DFT results

| formula | system | functional | remark | result |
|---|---|---|---|---|
| outward hopping of B at the Si termination of PtSi(011) | b shortest, c longest axis, 1.3 B atoms/nm², from the most stable site 2.37–4.73 Å below the surface to the most stable one up to 2.37 Å below | rev-vdW-DF2 | not checked against measurements; a host atom moved far off its site | overall energy barrier without zero-point correction 0.99 eV; ΔE_ZPE (transition state minus initial state) -0.02 eV; frequency prefactor evaluated at 300 °C 7.4e+12 s⁻¹ |
| Si(100)-(2×1), with one Cl on each dimer atom | etch step (*O)2(*SiCl)SiCl → the surface without it + SiCl2(g) (SiCl2 leaving, with its neighbour's Cl; O inserted in two of its back bonds), 1.18 nm² cell | r2SCAN+rVV10 | this method missed its lab check on barriers; a spin crossing wasn't calculated; for the first to leave a perfect terrace; other bonds change too; the products lie above the transition state; the saddle covers only part of the step | overall barrier height (greatest energy of any state above any preceding one, desorption steps included) 3.62 eV |